DFT results

compound	space group	theory	remark	magnetic moment [μB/atom]
KSmS2	R-3m	DFT (PBE)	4f moments left out	0.0